Calculated properties

With GGA-PBE, we obtain for the (112̄0) surface plane of wurtzite gallium arsenide (4.1 Å film) an ionization energy of 5.50 eV. Experimentally, GaAs (F-43m) has an ionisation energy of 5.5 eV (sum of gap and electron affinity).